Calculated properties

r²SCAN+rVV10 gives the Cu(100)/1L-phosphorene junction a rigid work of separation of 1.572 J/m2, a vertical separation dz at the interface of 2.128 Å, a work function Φ of the contact of 4.655 eV and a vacuum level shift on adding the 2D layer of -0.089 eV.
r²SCAN+rVV10 gives the VS2/1L-WSe2 junction a rigid work of separation of 0.325 J/m2, a vertical separation dz at the interface of 3.326 Å, a work function Φ of the contact of 5.677 eV and a vacuum level shift on adding the 2D layer of -0.439 eV.
r²SCAN+rVV10 predicts that the In(101)/1L-HfS2 junction has a rigid work of separation of 0.498 J/m2, a vertical separation dz at the interface of 2.997 Å, a work function Φ of the contact of 3.914 eV and a vacuum level shift on adding the 2D layer of 1.143 eV.
r²SCAN+rVV10 gives the ZrN(100)/1L-MoSe2 junction a rigid work of separation of 1.037 J/m2, a vertical separation dz at the interface of 2.986 Å, a work function Φ of the contact of 2.213 eV and a vacuum level shift on adding the 2D layer of 1.896 eV.